Calculated properties

| crystal | space group | system | theory | result |
|---|---|---|---|---|
| ZrTaBa₂O₆ | No. 123 | pressurized to 5 GPa | CHGNet 0.3.0 (machine-learned potential) | cell volume per atom 14.2 Å³ per atom |
| Bi₃Zn₆As | No. 166 | - | DFT-LDA | density of states within about 0.2 eV of the Fermi energy 0.324 states/eV per atom |